Q: What does LDA give for InGaAsSb [P4mm, no. 99] (+1.5% biaxial strain in the (001) plane, other dimensions held)?
A: The computed band gap is 0.00 eV.

Task: estimate the r2SCAN+D3(BJ) result for SbO₂At [Cmcm, no. 63] (+2% biaxial strain in the (001) plane, other dimensions held).
Answer: computed band gap 0.00 eV

Task: estimate the LDA result for In₂Ga₂SbAs₃ [R3m, no. 160].
Answer: computed band gap 0.00 eV

Q: What does M06-SX give for Si3C [P-4m2] (-0.8% biaxial strain in the (001) plane)?
A: The computed band gap is 0.00 eV.